DFT (PBEsol) run on monoclinic BaVO₃ (space group P2₁/m) finished: mean distance from the Ba site to its 7 nearest neighbours = 2.717 Å